Calculated properties

monoclinic SnTeSe$_{4}$ (C2/m, no. 12) / r2SCAN+rVV10 shifted to the HSE06 gap / calculated E$_{onset}$ − E$_{g}$ 0.86 eV / direct optical absorption onset E$_{onset}$ at 10 μm⁻¹ 1.60 eV / direct optical absorption coefficient α at λ = 589 nm 29 per μm / maximum theoretical PV efficiency for a 0.5-micrometer-thick absorber (direct absorption only) 6.7 %
monoclinic Sc$_{4}$SbTeSe$_{2}$ (P2/m, no. 10) / r²SCAN / Drude plasma frequency 3.36 eV / Fermi velocity v$_{F}$ (rms) 4.38 ×10⁵ m/s / ρ$_{0λ}$ product 20.2 ×10⁻¹⁶ Ω m² / smallest principal plasma frequency 2.83 eV / highest plasma frequency ω$_{p}$ in any direction 3.63 eV / ρλ product along the best axis 17.6 ×10⁻¹⁶ Ω m²
Sc2NiPt (P4/mmm) / r²SCAN / minimum scandium–nickel bond distance d$_{min}$ 2.76 Å / minimum scandium–platinum bond distance d$_{min}$ 2.82 Å
rhombohedral CuAgGa$_{2}$ (R3m, no. 160) / r²SCAN / Ga 4p orbital occupancy per atom 2.3 / occupied Ga 4p band center relative to the Fermi level -4.23 eV
monoclinic MgZnTi$_{2}$O$_{6}$ (C2/c, no. 15) / r²SCAN / electron density-of-states effective mass 6.8 m0 / conduction band effective density of states N$_{c}$ at 300 K 4.5e+20 cm⁻³ / energy distance from the lowest conduction band to the next 0.04 eV / effective mass of holes 4.0 m0 / effective hole mass for density of states calculations 5.9 m0 / effective density of states for holes at T = 300 K 3.6e+20 cm⁻³
hexagonal RaSrMn$_{2}$O$_{6}$ (P6$_{3}$/mmc, no. 194) / r2SCAN+U / electron effective mass 2.20 m0
rhombohedral WCr$_{7}$ (R$\bar{3}$m, no. 166) / r²SCAN / cell volume per atom 13.3 Å3/atom
Dy3ReO7 (C2221) / r2SCAN shifted to the HSE06 gap (remark: 4f levels left out) / calculated E$_{onset}$ − E$_{g}$ 0.19 eV / direct optical absorption onset E$_{onset}$ at 10 μm⁻¹ 3.16 eV / direct optical absorption coefficient α at λ = 589 nm 1.7 per μm / maximum theoretical PV efficiency for a 0.5-micrometer-thick absorber (direct absorption only) 15.9 %